r2SCAN on r2SCAN+rVV10 geometries predicts that a surface O atom (bonded to Si, and to Si of the adsorbate; 0.4 Å below the adsorbate-free surface's top heavy atom) beside the adsorbed product of the step O-H* + SiPh(OMe)3 → O-Si(OMe)3* + C6H6 on α-cristobalite SiO2(101) with 4.9 single silanols per nm² (coverage 0.61 per nm²) (remark: the product may have lower forms) has a Bader effective charge of oxygen in the ground state of -1.63 e and a final-state Bader charge of O, including the core-hole charge of -0.91 e.